Simulation summary

At the optB86b-vdW on r2SCAN geometries level, Mg on the Al site in Ru₂Al₃ [I4/mmm] (most stable of the symmetry-inequivalent sites, chemical-potential limits from the pure elements or the onset of spontaneous vacancies, other compounds neglected) (remark: not checked against measurements) shows a solution energy (Ru-rich, Mg from bulk Mg) of 0.18 eV and a solution energy (Al-rich, Mg from bulk Mg) of 1.30 eV.
At the optB86b-vdW on r2SCAN geometries level, Y on the vanadium site in V₂N [P-31m] (remark: not checked against measurements) shows a solution energy (against bulk Y and bulk V) of 2.13 eV.
According to PBEsol on r2SCAN geometries, a substitutional Cu atom in Ag [Fm-3m] (remark: not checked against measurements) has a solution energy (against bulk Cu) of 0.36 eV.
According to r2SCAN meta-GGA, Sb on the Si site in NiSi₂ [Fm-3m] (remark: not checked against measurements) has a solution energy (against bulk Sb and bulk Si) of 2.13 eV.
According to DD-PBE0 on r2SCAN geometries, an added Sn atom in hydrogenated amorphous silicon carbide with 42% H (SiC:H) (charge state +1, E_F at midgap, averaged over the lowest-energy site of each cell) (remark: not checked against measurements; the glass is a bond-switching model) has a solution energy (against a free Sn atom) of 0.17 eV.
According to DD-PBE0 on r2SCAN geometries, an extra Ta atom in amorphous Al2O3 (charge +1, Fermi level at mid-gap, mean over cells' lowest sites) (remark: not checked against measurements; a learned potential made the glass) has a solution energy (against a free Ta atom) of -5.00 eV.
At the RPBE on r2SCAN geometries level, Bi on the Si site in CoSi₂ [Fm-3m] (remark: not checked against measurements) shows a solution energy (against bulk Bi and bulk Si) of 3.24 eV.
According to r2SCAN+rVV10 on r2SCAN geometries, Co_i in amorphous Ge₂As₃Se₅ (charge state +2, E_F at midgap, averaged over the lowest-energy site of each cell) (remark: not checked against measurements; a learned potential made the glass; the guest binds to a flaw of the glass in some cells) has a solution energy (against bulk Co) of 0.82 eV and a solution energy (against a free Co atom) of -4.07 eV.